Calculated properties

According to DFT-r2SCAN, cubic Na2CsAs in Fm-3m, #225 has an electron effective mass of 0.13 m₀.

At the mTASK level, orthorhombic Sc4S4TeSe in Imm2, #44 (remark: doubtful) shows an electron effective mass of 2.49 m₀.

According to DFT-r2SCAN, rhombohedral GaCdAsSe in R3m, #160 has an electron effective mass of 0.05 m₀.

At the rev-vdW-DF2 level, tetragonal TaTlK2Se4 in I-42m, #121 shows an electron effective mass of 1.02 m₀.

According to r²SCAN+D3(BJ)-ATM, tetragonal GaMg2CsSe4 in I-42m, #121 has an electron effective mass of 0.21 m₀.

At the DFT-r2SCAN level, rhombohedral TiHfMg2O6 in R3, #146 (remark: doubtful) shows an electron effective mass of 3.08 m₀.

According to DFT-r2SCAN, orthorhombic Al2SSe2 in Imm2, #44 has an electron effective mass of 0.38 m₀.

According to GLLB-SC, monoclinic PbCa2SrTe3Se in Pm, #6 (remark: doubtful) has an electron effective mass of 0.32 m₀.

At the DFT-PBEsol level, rhombohedral ZnBe3S2Se2 in R3m, #160 shows an electron effective mass of 0.37 m₀.

According to DFT-r2SCAN, rhombohedral Cd4SSe2Te in R3m, #160 has an electron effective mass of 0.10 m₀.

At the DFT-PBEsol level, CsInBr2 in R-3m shows an electron effective mass of 0.44 m₀.

At the DFT-r2SCAN level, triclinic CdAuCuGeS3Te in P1, #1 shows an electron effective mass of 0.24 m₀.

According to DFT-r2SCAN, orthorhombic Cd2PbS3 in Imm2, #44 has an electron effective mass of 0.66 m₀.

According to DFT-r2SCAN, tetragonal Sn2CdMgP4 in I-4, #82 has an electron effective mass of 0.12 m₀.

At the EV93 level, tetragonal CaTl2F4 in I4/mmm, #139 shows an electron effective mass of 0.56 m₀.

According to DFT-r2SCAN, tetragonal InCd2NaS4 in I-42m, #121 has an electron effective mass of 0.21 m₀.